DFT results

SnBi [Cmce], (001) surface, 6.5 Å film | DFT-PBEsol | work function φ: 3.94 eV
AgAu2In [F222] | DFT (LDA) | DOS near E<sub>F</sub> (about ±0.4 eV): 0.276 states/eV per atom
Pd4Co2Si3 [Amm2] | SevenNet-0 (machine-learned potential) | E<sub>form</sub>: -0.61 eV atom⁻¹
Mo<sub>2</sub>S<sub>3</sub>Se<sub>3</sub>W [Cm, No. 8], isolated sheet, 1 layer thick | r²SCAN+rVV10 (remark: doubtful: it includes the strain energy of another functional's geometry) | E<sub>form</sub>: -0.79 eV atom⁻¹